compound & space group & case & functional & remark & result \\
\hline
HfCo$_{2}$ & P6$_{3}$/mmc, No. 194 & hydrogen interstitial defect (H$_{\mathrm{i}}$) & DFT (r2SCAN) & in a cell of 12 atoms & binding energy for single-H insertion -0.09 eV; ΔV$_{rel}$(H_i) 3.7 Å3 \\
Au$_{5}$Ga$_{6}$Al$_{6}$Si & Cm, No. 8 & hydrogen interstitial defect (H$_{\mathrm{i}}$) & DFT (r2SCAN) & - & binding energy for single-H insertion -0.84 eV; ΔV$_{rel}$(H_i) 7.6 Å3; total magnetic moment of the cell with one extra H atom relative to the pristine cell 0.00 Bohr magnetons \\
Sc$_{2}$Ti$_{19}$Al$_{39}$ & Pmmm, No. 47 & hydrogen interstitial defect (H$_{\mathrm{i}}$) & DFT (r2SCAN) & - & binding energy for single-H insertion 1.00 eV; ΔV$_{rel}$(H_i) -0.1 Å3; total magnetic moment of the cell with one extra H atom relative to the pristine cell -1.84 Bohr magnetons \\
CuMg$_{2}$O$_{3}$ & C2/m, No. 12 & hydrogen interstitial defect (H$_{\mathrm{i}}$) & DFT (r2SCAN) & may include the filling of a band & binding energy for single-H insertion -0.64 eV \\
ZnGa$_{2}$SnP$_{4}$ & I-4, No. 82 & hydrogen interstitial defect (H$_{\mathrm{i}}$) & DFT (r2SCAN) & may include the filling of a band & binding energy for single-H insertion -1.71 eV \\
NiPt$_{2}$Si$_{3}$ & P2$_{1}$2$_{1}$2$_{1}$, No. 19 & hydrogen interstitial defect (H$_{\mathrm{i}}$) & DFT (r2SCAN) & - & binding energy for single-H insertion -1.14 eV; ΔV$_{rel}$(H_i) 5.0 Å3; total magnetic moment of the cell with one extra H atom relative to the pristine cell 0.00 Bohr magnetons \\
Re$_{9}$Al$_{8}$Si$_{10}$ & Pmm2, No. 25 & hydrogen interstitial defect (H$_{\mathrm{i}}$) & DFT (r2SCAN) & - & binding energy for single-H insertion -1.63 eV; ΔV$_{rel}$(H_i) 3.6 Å3; total magnetic moment of the cell with one extra H atom relative to the pristine cell 0.00 Bohr magnetons \\
YAl3O6 & C2/c & interstitial H & DFT (r2SCAN) & - & binding energy for single-H insertion -2.61 eV; ΔV$_{rel}$(H_i) 3.2 Å3; total magnetic moment of the cell with one extra H atom relative to the pristine cell 1 Bohr magnetons \\
Au$_{3}$GaAl$_{8}$ & I4/mmm, No. 139 & hydrogen interstitial defect (H$_{\mathrm{i}}$) & DFT (r2SCAN) & - & binding energy for single-H insertion -1.09 eV; ΔV$_{rel}$(H_i) 6.9 Å3; total magnetic moment of the cell with one extra H atom relative to the pristine cell 0.00 Bohr magnetons \\
Fe$_{2}$Ni$_{3}$Al & P4/mmm, No. 123 & hydrogen interstitial defect (H$_{\mathrm{i}}$) & DFT (r2SCAN) & in a cell of 24 atoms & binding energy for single-H insertion -0.14 eV; ΔV$_{rel}$(H_i) 2.3 Å3 \\
YHf$_{2}$N$_{3}$ & P-3m1, No. 164 & hydrogen interstitial defect (H$_{\mathrm{i}}$) & DFT (r2SCAN) & - & binding energy for single-H insertion -0.88 eV; ΔV$_{rel}$(H_i) 3.4 Å3; total magnetic moment of the cell with one extra H atom relative to the pristine cell 0.00 Bohr magnetons \\
Ba$_{6}$Y$_{6}$RhPd$_{24}$Zn$_{8}$ & Amm2, No. 38 & hydrogen interstitial defect (H$_{\mathrm{i}}$) & DFT (r2SCAN) & - & binding energy for single-H insertion 1.22 eV; ΔV$_{rel}$(H_i) -5.5 Å3; total magnetic moment of the cell with one extra H atom relative to the pristine cell 0.00 Bohr magnetons \\
Ca$_{2}$MgPd$_{13}$Si$_{2}$ & I4mm, No. 107 & hydrogen interstitial defect (H$_{\mathrm{i}}$) & DFT (r2SCAN) & - & binding energy for single-H insertion 0.34 eV; ΔV$_{rel}$(H_i) 2.4 Å3; total magnetic moment of the cell with one extra H atom relative to the pristine cell 0.00 Bohr magnetons \\
Nb$_{5}$Si$_{3}$B & P6$_{3}$/mcm, No. 193 & hydrogen interstitial defect (H$_{\mathrm{i}}$) & DFT (r2SCAN) & - & binding energy for single-H insertion -0.80 eV; ΔV$_{rel}$(H_i) 2.7 Å3; total magnetic moment of the cell with one extra H atom relative to the pristine cell 0.00 Bohr magnetons \\
Hf2SiAs3 & P-4m2 & interstitial H & r2SCAN+rVV10 & - & binding energy for single-H insertion -0.58 eV; ΔV$_{rel}$(H_i) 4.5 Å3; total magnetic moment of the cell with one extra H atom relative to the pristine cell 0.00 Bohr magnetons \\
Ir$_{4}$Sb$_{5}$Te$_{3}$ & R3, No. 146 & hydrogen interstitial defect (H$_{\mathrm{i}}$) & DFT (r2SCAN) & - & binding energy for single-H insertion 0.03 eV; ΔV$_{rel}$(H_i) 3.8 Å3; total magnetic moment of the cell with one extra H atom relative to the pristine cell 0.00 Bohr magnetons \\
NiPd3 & P4/mmm & interstitial H & DFT (r2SCAN) & - & binding energy for single-H insertion 0.06 eV; ΔV$_{rel}$(H_i) 5.4 Å3; total magnetic moment of the cell with one extra H atom relative to the pristine cell -0.97 Bohr magnetons; net magnetic moment reduction caused by one added H atom 0.97 Bohr magnetons \\
LiZrPd & P4/nmm, No. 129 & hydrogen interstitial defect (H$_{\mathrm{i}}$) & BEEF-vdW & - & binding energy for single-H insertion 0.58 eV; ΔV$_{rel}$(H_i) 3.0 Å3; total magnetic moment of the cell with one extra H atom relative to the pristine cell 0.00 Bohr magnetons \\
BaSrBi$_{6}$ & Fm-3m, No. 225 & hydrogen interstitial defect (H$_{\mathrm{i}}$) & r2SCAN+rVV10 & - & binding energy for single-H insertion -0.70 eV; ΔV$_{rel}$(H_i) 8.5 Å3; total magnetic moment of the cell with one extra H atom relative to the pristine cell 0.00 Bohr magnetons \\
Pt$_{3}$AgSn$_{4}$ & P-3m1, No. 164 & hydrogen interstitial defect (H$_{\mathrm{i}}$) & DFT (r2SCAN) & - & binding energy for single-H insertion -0.72 eV; ΔV$_{rel}$(H_i) 3.8 Å3; total magnetic moment of the cell with one extra H atom relative to the pristine cell 0.00 Bohr magnetons \\
HfWC2 & P63/mmc & interstitial H & DFT (r2SCAN) & - & binding energy for single-H insertion -1.86 eV; ΔV$_{rel}$(H_i) 2.3 Å3; total magnetic moment of the cell with one extra H atom relative to the pristine cell 0.00 Bohr magnetons \\
MnSnTe$_{2}$ & R-3m, No. 166 & hydrogen interstitial defect (H$_{\mathrm{i}}$) & r2SCAN+rVV10 & - & binding energy for single-H insertion -1.12 eV; ΔV$_{rel}$(H_i) 6.3 Å3; total magnetic moment of the cell with one extra H atom relative to the pristine cell 0.96 Bohr magnetons \\
ScMg$_{3}$ & I-43m, No. 217 & hydrogen interstitial defect (H$_{\mathrm{i}}$) & BEEF-vdW & in a cell of 16 atoms & binding energy for single-H insertion 0.85 eV; ΔV$_{rel}$(H_i) 1.6 Å3 \\
Rh$_{5}$Si$_{3}$ & Pbam, No. 55 & hydrogen interstitial defect (H$_{\mathrm{i}}$) & DFT (r2SCAN) & - & binding energy for single-H insertion -0.60 eV; ΔV$_{rel}$(H_i) 5.5 Å3; total magnetic moment of the cell with one extra H atom relative to the pristine cell 0.00 Bohr magnetons \\
Ni$_{3}$InGa$_{2}$ & P6/mmm, No. 191 & hydrogen interstitial defect (H$_{\mathrm{i}}$) & DFT (r2SCAN) & in a cell of 12 atoms & binding energy for single-H insertion -0.44 eV; ΔV$_{rel}$(H_i) 2.1 Å3 \\
InSnTe$_{2}$ & R-3m, No. 166 & hydrogen interstitial defect (H$_{\mathrm{i}}$) & DFT (r2SCAN) & sensitive to the k-mesh & binding energy for single-H insertion -0.82 eV \\
Ta$_{3}$BeB$_{5}$ & P-62m, No. 189 & hydrogen interstitial defect (H$_{\mathrm{i}}$) & DFT (r2SCAN) & - & binding energy for single-H insertion -1.74 eV; ΔV$_{rel}$(H_i) 2.4 Å3; total magnetic moment of the cell with one extra H atom relative to the pristine cell 0.00 Bohr magnetons \\
TaGeAs & P4/nmm, No. 129 & hydrogen interstitial defect (H$_{\mathrm{i}}$) & DFT (LDA) & - & binding energy for single-H insertion -1.12 eV; ΔV$_{rel}$(H_i) 3.8 Å3; total magnetic moment of the cell with one extra H atom relative to the pristine cell 0.00 Bohr magnetons \\
MgNi2O3 & Fm-3m & interstitial H & DFT (r2SCAN) & - & binding energy for single-H insertion -2.10 eV; ΔV$_{rel}$(H_i) 5.1 Å3; total magnetic moment of the cell with one extra H atom relative to the pristine cell 1 Bohr magnetons \\
Mn$_{2}$TiSi & Fm-3m, No. 225 & hydrogen interstitial defect (H$_{\mathrm{i}}$) & DFT (r2SCAN) & - & binding energy for single-H insertion -0.74 eV; ΔV$_{rel}$(H_i) 2.7 Å3; total magnetic moment of the cell with one extra H atom relative to the pristine cell -1 Bohr magnetons; net magnetic moment reduction caused by one added H atom 1.00 Bohr magnetons \\
V$_{2}$WC$_{3}$ & Immm, No. 71 & hydrogen interstitial defect (H$_{\mathrm{i}}$) & DFT (r2SCAN) & in a cell of 12 atoms & binding energy for single-H insertion -1.47 eV; ΔV$_{rel}$(H_i) 6.4 Å3 \\
Ni$_{4}$GeAs$_{3}$ & P6$_{3}$/mmc, No. 194 & hydrogen interstitial defect (H$_{\mathrm{i}}$) & DFT (r2SCAN) & in a cell of 16 atoms & binding energy for single-H insertion -0.93 eV; ΔV$_{rel}$(H_i) 3.4 Å3 \\